DFT results

| Crystal | Space group | Case | Method | Mean outward NN displacement Δr around the defect [Å] | Greatest distance moved by any host atom [Å] |
|---|---|---|---|---|---|
| Hf5ZrC6 | P-3m1, #164 | neutral point defect V_Hf (site 1 of 3), 36-atom cell | r²SCAN | 0.130 | 0.137 |